DFT results

Pb4SSe2Te (Pm); rev-vdW-DF2; mean bond length between the Pb site and its 3 nearest neighbours: 3.020 Å